We ran HSE06@PBE on monoclinic CaMgH$_4$ (No. 11) (biaxially strained by -1.5% in the (010) plane) and found that its calculated lowest direct band-gap energy E$_{dir}$ is 4.208 eV.

We ran MACE-MPA-0 (machine-learned potential) on orthorhombic Ta$_2$Mo$_2$Ge$_3$Si$_5$ (No. 38) and found that its compression modulus is 195 GPa.

We ran r2SCAN on SnSi4CGe4 (Cm) (-0.8% biaxial strain in the (001) plane) and found that its volume per atom is 20 Å3/atom.

When orthorhombic MgZnSn$_4$O$_{10}$ (No. 38) is calculated with r2SCAN, the Debye temperature derived from elastic moduli is 464.6 K.

When trigonal Pb$_2$Si$_4$C$_3$Ge$_3$ (No. 156) (in the Sn$_2$Si$_4$C$_3$Ge$_3$ lattice) is calculated with rev-vdW-DF2, the average distance from each atom to its closest neighbor is 2.186 Å and the average first-shell bond length around the Pb site is 3.114 Å.

When trigonal Sn$_5$Si$_3$ (No. 156) is calculated with GFN1-xTB (tight binding), the compression modulus is 64 GPa.

When tetragonal SnBiSbS$_4$ (No. 119) (under 2 GPa pressure) is calculated with PET-OMAD-S (machine-learned potential), the volume per atom is 24 Å3/atom.

When orthorhombic HfTi$_2$VO$_8$ (No. 47) is calculated with PBE (remark: without LO-TO splitting), the highest Γ-point phonon frequency is 818 cm-1.

When Ga4TeSe3 (P3m1) (-1% biaxial strain in the (0001) plane) is calculated with PET-MAD-S 1.6+D3(BJ) (machine-learned potential), the lowest optical-branch frequency at the BZ center (negative for an imaginary mode) is 18.38 cm-1.

We ran PBE on Zr2Ti3N5 (R-3m) (at 1.5 GPa) and found that its mean density of states in a window of roughly ±0.2 eV centred on E$_F$ is 0.391 states/eV per atom.

When orthorhombic Ga$_2$Al$_2$SbAs$_3$ (No. 42) (under 3 GPa pressure) is calculated with GFN1-xTB (tight binding), the volume per atom is 23 Å3/atom.

When Bi2YAlO6 (P4/mmm) is calculated with HSEsol, the calculated energy band gap is 0.7 eV.